Calculated properties

According to DFT (PBEsol), a tungsten dopant on a titanium site (8-fold site) in Ti5Ge3 (P63/mcm) (1 out of 20) has a substitutional energy of 1.03 eV. According to DFT (PBEsol), Mn3Zn2Ga2 (C2/m) has a lattice parameter a of 8.995 angstrom, a cell length b of 3.498 angstrom, a lattice parameter c of 5.874 angstrom, a density ρ of 7.857 g/cc, a nearest-neighbor distance averaged over all atoms of 2.536 angstrom and a lattice angle β of the conventional cell of 95.84 degrees. At the DFT (PBEsol) level, a 2D slab of Y2GeCl2 shows an electron work function of 4.22 eV. According to DFT (r2SCAN), the (100) surface of CrB-type NbB (Cmcm) (9.8 Å film) has an electron work function of 4.01 eV. When NbB (Cmcm) is measured, the work function is 3.61 eV (298 K). At the DFT (r2SCAN) level, the (100) surface of VMn2Al5 (I4/mmm) (slab thickness = 9.5 Å) (remark: doubtful) shows a N(E) within ~0.2 eV of E_F of 0.378 states/eV per atom, a spin polarization near the Fermi level of -20.33 % and a maximum site-projected spin moment of 3.472 Bohr magnetons. At the optB88-vdW level, SrPd4Bi2 (P42/mnm) shows a N(E) within ~0.4 eV of E_F of 0.544 states/eV per atom. According to r2SCAN+SOC, a niobium dopant on a titanium site in TiTa5Al2C4 (P3m1) (1 out of 4) (remark: doubtful: it includes the strain energy of another functional's geometry) has a substitutional energy of 0.49 eV. At the vdW-DF-cx level, the (101) surface of VIr3In2 (P4/mmm) (slab thickness = 8.4 Å) shows a N(E) within ~0.2 eV of E_F of 0.771 states/eV per atom. At the MACE-MPA-0 (machine-learned potential) level, a neutral aluminum vacancy defect in Zr8Al2C3N3 (P-3m1) (supercell size: 48 atoms, reference: pure elements) shows a formation energy of 2.12 eV. At the DFT-LDA level, the (110) surface of PuIn (P4/mmm) (13.2 Å film) shows a N(E) within ~0.2 eV of E_F of 2.907 states/eV per atom, a spin polarization near the Fermi level of 82.29 % and a maximum site-projected spin moment of 5.062 Bohr magnetons. At the DFT (r2SCAN) level, a neutral silicon vacancy defect (site 4 of 6) in SnGe3Si6 (Cm) (supercell size: 30 atoms, reference: pure elements) (remark: doubtful) shows a formation energy of 3.00 eV. At the HISS level, the (110) surface of Pt3Cu (P4/mmm) (slab thickness = 9.7 Å) shows an electron work function of 5.58 eV.